Compound, Symmetry, Functional, Remark, VRH Poisson's ratio, Aggregate compressional wave velocity V_P [km/s], Transverse wave speed c_T in a polycrystalline solid [km/s], Debye temperature Θ_D from the average sound velocity [K]
GeTi3, Pm-3n, GGA-PBEsol, -, 0.308, 6.075, 3.201, 427.5
FeLuO6Sr2, Fm-3m, GGA-PBEsol, not the ground state, 0.293, 6.229, 3.372, 484.0